formula, case, functional, remark, "molecular adsorption energy, E(surface + molecule) − E(surface) − E(molecule) [eV]"
OH-terminated amorphous SiO2 (4.1 OH nm⁻²), "bis(cyclopentadienyl)cobalt adsorbed on a full inhibitor layer of acetic acid (bound by AcOH + OH* → C2H3O2* + H2O; 3.4 per nm²), less one molecule per cell,, supercell area of 1.45 nm²", r2SCAN+rVV10, not checked against measurements; one patch of a glass that a learned potential made; the slab has a lower form, -0.61
"Ru (0001), bare", "tricarbonyl(trimethylenemethane)ruthenium adsorbed on a full inhibitor layer of ethanol (bound by EtOH → C2H5O* + ½ H2; 5.7 per nm²), less one molecule per cell,, supercell area of 1.57 nm²", rev-vdW-DF2//r2SCAN+rVV10, not checked against measurements; it binds more strongly between the inhibitors, -0.33
"W (110), bare", "pentakis(dimethylamido)tantalum adsorbed on a full inhibitor layer of butanethiol (bound by BuSH → C4H9* + S* + ½ H2; 2.7 per nm²), less one molecule per cell,, supercell area of 1.48 nm²", rev-vdW-DF2//r2SCAN+rVV10, "not checked against measurements; the inhibitors move aside, over an unknown barrier", -1.09
amorphous Si3N4 with 4.3 NH2 and 4.3 NH per nm², "HfCl4 adsorbed on a full inhibitor layer of HCOOH (bound by HCOOH + NH2* → CHO2* + NH3; 4.3 per nm²), 1.16 nm² cell", ωB97M-V//r2SCAN+rVV10, not checked against measurements; one patch of a glass that a learned potential made; the slab has a lower form, -1.77
OH-terminated amorphous HfO2 (6.7 OH nm⁻²), "methoxytrimethylsilane adsorbed, supercell area of 1.19 nm²", ωB97M-V//r2SCAN+rVV10, not checked against measurements; one patch of a glass that a learned potential made, -1.41
OH-terminated amorphous Al2O3 (7.2 OH nm⁻²), "HfCl4 adsorbed on a full inhibitor layer of ethanol (bound by EtOH + OH* → C2H5O* + H2O; 5.4 per nm²), supercell area of 1.11 nm²", HSE06-D3(BJ)//r2SCAN+rVV10, not checked against measurements; one patch of a glass that a learned potential made; the slab has a lower form, -1.02